First-principles data

otherwise H-covered Si(001)-2×1, reaction Si3H8(g) → Si3H7* + H* (dissociative adsorption) at the two atoms of one dimer (bare Si and bare Si), 2.36 nm² cell by transition-state theory on HSE06-D3(BJ)//r²SCAN+rVV10 (remark: r2SCAN+rVV10 missed its lab check on barriers) → log10 of the pseudo-first-order rate constant (s⁻¹) for reaction of a free site with the gas at 1 Torr and 600 °C 4.0, log10 of the pseudo-first-order rate constant (s⁻¹) for reaction of a free site with the gas at 1 Torr and 800 °C 3.3, log10 of the pseudo-first-order rate constant (s⁻¹) for reaction of a free site with the gas at 1 Torr and 1000 °C 2.9, log10(k/s⁻¹) from the adsorbed state at 400 °C 11.4, log10(k/s⁻¹) from the adsorbed state at 600 °C 11.5, log10(k/s⁻¹) from the adsorbed state at 800 °C 11.7